Calculated properties

Calculations on Ag substituting for Cu (site 1 of 4) in trigonal LiCu3In2 (space group P-3m1) (16.7% Ag) with PBE yield a density of states within about 0.4 eV of the Fermi level of 0.381 states/eV per atom.
Calculations on hexagonal Ti3V2Si3 (space group P63/mcm) with rSCAN (remark: doubtful: the average over energy may be far from the value at the Fermi level itself, and can even change the other way) yield a density of states within about 0.4 eV of the Fermi level of 0.623 states/eV per atom.